Computed values

crystal; system; method; remark; adsorption energy E_ads before reaction (negative = exothermic) [eV]; ΔE (separated reactants → separated products) [eV]; reaction energy ΔE at the most favourable site found (isolated reactants to isolated products) [eV]; energy of reaction from infinitely separated reactants to surface-bound products prior to desorption [eV]; desorption energy E_des of the volatile product [eV]
(101) surface of α-cristobalite SiO₂ with a single-silanol density of 4.9 nm⁻²; "etch step (*O)ZrF3 + HCl(g) → *OH + ZrClF3(g) (HCl breaking the last Zr-O back bond; once the site has reacted with 2 HF; Zr in place of the reacting Si atom; the site also has a dative bond to *OH), supercell cross-section 1.63 nm²"; HSE06-D3(BJ)//r2SCAN+rVV10; not checked against measurements; -0.29; 1.10; 1.01; -0.30; 1.40